DFT results

formula; space group; theory; bulk modulus K [GPa]
Co2Al3Ga; Pn-3m; PET-OMat-S (machine-learned potential); 116
Sr2CaLaTe4; P2/m; DFT (r2SCAN); 41
Zr6RuPt2Si6; Immm; PET-OMAD-S (machine-learned potential); 157
Mg5Pd4In4; I4/m; SevenNet-0 (machine-learned potential); 52
BaIr2In5; Immm; PET-MAD-S 1.6 (machine-learned potential); 65
NaLi2Rh3S6; R-3; AM05; 73
Pt2IBr2Cl3; Cc; PET-OMat-S+D3(BJ) (machine-learned potential); 20
AgCd2GaS4; I-42m; DFT-PBEsol; 66
AuSnSb; R3; MACE-MPA-0 (machine-learned potential); 50
MgTa4Rh5; P4/mmm; DFT-PBEsol; 208
GeSi13; Cm; PET-OMat-S (machine-learned potential); 85
Ca2ScMoO6; C2/m; DFT (r2SCAN); 166
Sc5PAs4; Immm; PET-OMat-S (machine-learned potential); 84
Ti2NbSb; P4/mmm; DFT (r2SCAN); 137
CoNi3Cu2Al6; P4mm; PET-OMat-S (machine-learned potential); 144
RbLiBr2; Immm; DFT-PBEsol; 17
Hf2TiN; Immm; DFT-PBEsol; 165
TaV5Si2; P-4m2; DFT (r2SCAN); 203
Zr2PtPd; Pmn21; SevenNet-l3i5 (machine-learned potential); 141
Ti3VMoC5; Cm; DFT (r2SCAN); 294
Ti7Fe6; R-3m; SevenNet-0 (machine-learned potential); 121
MgHg3SeTe3; Pmm2; GAM; 29
CoNi5; P-6m2; PET-OMat-S (machine-learned potential); 198
Y3FeAg; P21/m; DFT-PBEsol; 62